crystal & space group & method & remark & formation energy [eV/atom] \\
\hline
monoclinic Ga₂PtS₄ & C2/m, no. 12 & HSE06 & doubtful: it includes the strain energy of another functional's geometry & -0.47 \\